formula	space group	functional	result
Sc6GeSb2Te3	C2/m	r²SCAN	formation enthalpy -1.23 eV per atom
Sr3Rh2P	R-3c	r²SCAN	intensity reflection coefficient at 450 nm 42 %; intensity reflection coefficient at 550 nm 38 %; intensity reflection coefficient at 633 nm 40 %; intensity reflection coefficient at 650 nm 41 %
AgVTeO5	P21/c	r2SCAN shifted to the HSE06 gap	optical absorption edge at 1 μm⁻¹ (direct transitions only) 3.98 eV; computed E_onset − Eg 0.15 eV; optical absorption edge at 10 μm⁻¹ (direct transitions only) 4.15 eV; optical absorption coefficient for vertical transitions at a wavelength of 589 nm 0.00 per μm; ideal solar cell efficiency for a 0.5 μm thick absorber with direct absorption only 0.0 %
Rb3Cd2FeCl9	C2/m	HSE06	largest absolute integrated magnetization in any Fe atomic sphere 3.60 μ_B
Cs2KAl3F12	R-3m	r2SCAN shifted to the HSE06 gap	optical absorption edge at 1 μm⁻¹ (direct transitions only) 9.57 eV; computed E_onset − Eg 0.16 eV; optical absorption edge at 10 μm⁻¹ (direct transitions only) 10.64 eV; optical absorption coefficient for vertical transitions at a wavelength of 589 nm 0.00 per μm; ideal solar cell efficiency for a 0.5 μm thick absorber with direct absorption only 0.0 %
Hf3C2	Fddd	r²SCAN	density of states at the Fermi level with spin-orbit coupling 0.28 per eV per atom; cohesion energy calculated with SO coupling 7.59 eV per atom
MnFeCrSe4	P4122	r²SCAN	density of states at the Fermi level 0.062 per eV per atom
MnRhSbO6	P-31c	r²SCAN	average manganese spin moment with its induced spin polarisation included 2.99 μ_B
Sc12Ni6Te	Im-3	r²SCAN	Ni quadrupolar coupling constant CQ (absolute value) 34.1 MHz; highest NQR transition frequency for Ni 19.6 MHz; Vzz(Te) 0.00 ×10²¹ V/m²
K3InV2Cl9	P-3m1	HSE06	computed minimum direct band gap 0.32 eV
CrV5(PO4)6	P1	r2SCAN+U	mean atomic volume 11.8 Å³ per atom
Hf3Zr3Al2	R32	r²SCAN	density of states at the Fermi level 0.90 per eV per atom
Tb2Al3Ge4	Cmce	r²SCAN	interband contribution to ε2 at 0.5 eV 46; interband contribution to ε2 at 0.75 eV 38; interband contribution to ε2 at 1 eV 42; interband contribution to ε2 at 1.25 eV 44; interband contribution to ε2 at 1.5 eV 43; interband contribution to ε2 at 2 eV 35
NbAu3	P4/mmm	r²SCAN	shortest Nb–Au distance 2.88 angstrom; minimum Au–Au interatomic distance 2.91 angstrom
Ca9Bi3N2	P-3m1	r2SCAN+rVV10	Vzz(N) 0.04 ×10²¹ V/m²; (Vxx − Vyy)/Vzz at the N site 0.00; N quadrupolar coupling constant CQ (absolute value) 0.021 MHz; highest NQR transition frequency for N 0.016 MHz
HfNi4Zn	F-43m	r²SCAN	average QTAIM atomic volume of Hf 12.8 Å3; average QTAIM atomic volume of Ni 12.3 Å3; average QTAIM atomic volume of Zn 12.8 Å3